Calculations on the (11-22) surface of NbCrGe (P-62m) with r2SCAN+rVV10 yield a surface energy σ of 2.40 J/m^2.
With r2SCAN, we obtain for Cr3 Si1 Ta2(11-23) (P63/mmc) (ISPIN = 1) a surface energy σ of 3.50 J/m^2.
Calculations on Cd4 O1 Se3 (P-43m) with HSE06 yield a magnetization M of 0.00 μB per atom.
Calculations on Ir8 Ta1 (I4/mmm) with r2SCAN yield a V/N of 14.5 Å3/atom.
Calculations on Lu1 O4 Y1 (Cm) with r2SCAN+rVV10 yield a magnetization M of 0.00 μB per atom.
Calculations on In1 S4 Sb1 (P2/m) (temperature: 300) with HSE06+D3 yield a lattice thermal conductivity along the most conductive direction at 300 K from the Boltzmann transport equation with HSE06 of 11.89 W/m-K, an orientation-averaged phonon thermal conductivity at 300 K excluding phonon-isotope scattering (BTE with the HSE06 hybrid functional) of 8.43 W/m-K, a four-phonon scattering rate normalized to the total rate for heat-carrying phonons at 300 K (BTE at the HSE06 level) of 4.7 %, a mean free path above which phonons carry half of the heat at 300 K (Boltzmann transport, HSE06) of 54.9 nm, a 300 K lattice thermal conductivity (LTC) along a from the Peierls–Boltzmann equation using HSE06 of 10.94 W/m-K and a phononic thermal conductivity κph parallel to the crystallographic b axis at 300 K from the BTE at the HSE06 level of 11.89 W/m-K.
With r2SCAN, we obtain for In1 Li1 Mg1 O3 (Imm2) an incompressibility of 139 GPa.
With r2SCAN+rVV10, we obtain for Mg1 O4 Sn1 Zn1 (P4122) a V/N of 11.4 Å3/atom.